First-principles data

cubic CdZn3Se4 in No. 215, H interstitial; r2SCAN with HSE06 band edges; ε(+/-) − Ev 1.62 eV; Ec − ε(+/-) 0.48 eV
monoclinic Y2(CN2)3 in No. 12, Li interstitial; r2SCAN with HSE06 band edges; no. of unpaired e⁻ (charge +1) 0.00; no. of unpaired e⁻ (charge 0) 1
triclinic Zr2MoO6 in No. 2; r2SCAN+U; ΔEf -3.17 eV/atom
ZnSe, Zn interstitial migration, ion charge: 2, path: the easiest; r2SCAN on a learned potential's paths; activation energy for migration 0.53 eV
orthorhombic ZnMoTeO6 in No. 18, substitutional Al impurity at the Zn site; DD-RSH-CAM (remark: further charges may be stable); ε(+/0) − Ev 4.00 eV; donor ionization energy (+/0) 1.02 eV
orthorhombic BaTiO3, substitutional La impurity at the Ba site; HSE (remark: further charges may be stable; By its imaginary polar vibration the perfect crystal would distort at 0 K, and these numbers are for the undistorted form); ε(+/0) − Ev 3.54 eV; donor ionization energy (+/0) 0.38 eV
PtZn2Al6 in Immm, (011) surface, ending in Al over Zn, Al and Al; r²SCAN; mean tensile surface stress (τ11 + τ22)/2 0.7 N/m
foordite SnNb2O6, (110) surface, terminated by O over Sn, a half-occupied layer of O, Nb, 2 O and O, from the bulk band edges; r²SCAN; IP 5.75 eV